DD-PBE0 predicts that a neutral bromine-site vacancy (site 2 of 2) in cesium sodium lead bromide CsNaPb2Br6 [R3, rhombohedral] (30-site supercell) has a calculated largest energy gap near the Fermi level of 1.912 eV, a calculated gap between the highest occupied and lowest unoccupied levels of 1.841 eV, a net spin magnetic moment per cell of 1 Bohr magnetons and a maximum atom-resolved spin moment of 0.360 Bohr magnetons.

HSE12s gives manganese replacing aluminum in 2H-AlN (1-in-36 replacement) a calculated largest energy gap near the Fermi level of 2.675 eV, a calculated gap between the highest occupied and lowest unoccupied levels of 2.118 eV, a net spin magnetic moment per cell of 4 Bohr magnetons and a maximum atom-resolved spin moment of 3.513 Bohr magnetons. In the lab, undoped AlN (2H, P63mc) shows a band gap of 6.2 eV (direct).

mBJ gives Ga2Se2Te [I41md, tetragonal] a calculated largest energy gap near the Fermi level of 2.504 eV and a calculated gap between the highest occupied and lowest unoccupied levels of 2.504 eV.

DFT-r2SCAN predicts that arsenic replacing sulfur in Zn5SSe3Te [R3m, rhombohedral] (1-in-4 replacement) (remark: doubtful: the moment doesn't fit the electron count, so bands are partly filled on this k-mesh) has a calculated largest energy gap near the Fermi level of 1.174 eV and a calculated gap between the highest occupied and lowest unoccupied levels of 0.000 eV.

DFT-HSE06 gives Cs2SbSnH [P-1, triclinic] a calculated largest energy gap near the Fermi level of 0.984 eV and a calculated gap between the highest occupied and lowest unoccupied levels of 0.984 eV.

GW (G0W0@r²SCAN) gives Ag2H2OFI [P21, monoclinic] a calculated largest energy gap near the Fermi level of 2.493 eV and a calculated gap between the highest occupied and lowest unoccupied levels of 2.493 eV.

DFT-HSE06 predicts that tellurium replacing sulfur (2-fold site) in PdGeS2Se [C2/m, monoclinic] (1-in-12 replacement) has a calculated largest energy gap near the Fermi level of 1.806 eV and a calculated gap between the highest occupied and lowest unoccupied levels of 1.806 eV.

DFT-HSE06 predicts that chalcopyrite CdSnP2 [I-42d, tetragonal] has a calculated largest energy gap near the Fermi level of 1.170 eV and a calculated gap between the highest occupied and lowest unoccupied levels of 1.170 eV. Experimentally, it has a band gap of 1.17 eV (chalcopyrite).